Ir3Mn [P63/mmc] by r2SCAN -> C11 492 GPa, C12 174 GPa, C13 171 GPa, C33 511 GPa, C44 97.1 GPa